Calculated properties

Formula & Space group & Case & Functional & Remark & Result \\
\hline
fluorine-terminated (0001) surface of α-quartz SiO2 (9.7 F atoms per nm²) & - & etch step (*O)2SiF2 + FNO(g) → (*O)SiF3 + *ONO (FNO breaking the Si-O back bond), 1.44 nm² surface cell & transition-state theory on rev-vdW-DF2//r2SCAN+rVV10 & r2SCAN+rVV10 missed its lab check on barriers; a lower path may exist & log10 of the rate of crossing the barrier in s⁻¹ (from the gas at 1 Torr, per free site, 25 °C) -9.6; log10 of the rate of crossing the barrier in s⁻¹ (from the gas at 1 Torr, per free site, 250 °C) -5.3; log10 of the rate of crossing the barrier in s⁻¹ (from the gas at 1 Torr, per free site, 600 °C) -2.8; log10 of the rate constant of crossing the barrier in s⁻¹ (from the adsorbed state, 25 °C) -1.2; log10 of the rate constant of crossing the barrier in s⁻¹ (from the adsorbed state, 250 °C) 3.7 \\
Cl on O's site in amorphous InGaZnO4 of low density (4.75 g/cm³) & - & at an O site originally bonded to Ga at 1.80 Å, Zn at 1.91 Å, Zn at 2.10 Å & HSE06 & a learned potential made the glass; not checked against measurements; one site in one model & transition level below conduction band (+1/-1) -0.39 eV \\
amorphous HfO2 with 6.7 OH per nm² & - & C atom (bonded to 3 H and S) of intact adsorbed MeSH, coverage 0.84 per nm² & r2SCAN+rVV10 & one small patch, and a learned potential made the glass & bond length C-H 1.09 Å; bond length C-S 1.81 Å; height above the adsorbate-free surface's top heavy atom -0.6 Å \\
the reaction Ni(CH2CHCH2)(Cp)* → Ni(CH2CHCH)(Cp)* + H* on Ni(111) & - & - & RPBE//rev-vdW-DF2 & the barrier may be too low, as DFT didn't follow the whole path & energy of the transition state relative to the gas-phase reactant 0.95 eV \\
AlSb & F-43m & La on Al's site & r2SCAN+rVV10 & - & Bader charge of the La atom (defect charge +1) 1.55 e; Bader charge of the La atom (defect charge 0) 1.49 e \\
clean MgO(100) & - & C atom (bonded to 2 H, N and C; one of 4 alike) of intact adsorbed Zr(NEtMe)4, surface coverage 0.71 nm⁻² & r2SCAN+rVV10 & - & shortest bond length C-H 1.09 Å; longest bond length C-H 1.10 Å; bond length C-N 1.47 Å; bond length C-C 1.53 Å; height above the adsorbate-free surface's top heavy atom 3.4 Å \\
non-crystalline In–Ga–Zn oxide with [In]:[Ga]:[Zn] = 5:1:6 & - & O atom (bonded to 1 In and 3 Zn at 1.96 to 2.15 Å), pristine structure from quench run 4 & r²SCAN & such values missed their lab check; a learned potential made the glass & quadrupole coupling C_Q of ¹⁷O -2.48 MHz; field-gradient asymmetry η 0.80 \\
reaction Ru(PhEt)(chd)* → Ru(chd)* + PhEt* on Ru(0001) precovered with 10.1 H per nm² & - & 1.59 nm² cell, PhEt: ethylbenzene, chd: 1,3-cyclohexadiene & harmonic transition-state theory on rev-vdW-DF2 & this method missed its lab check on clean surfaces' barriers; the search may have missed a lower arrangement of the layer; the path may rise further; any barrier to entering the layer is left out; only an estimate, as no saddle converged; may be too fast, as any rise to the separated fragments isn't counted & log10 of the reaction probability per collision from the gas (300 °C, if the layer doesn't block it) -3.0 \\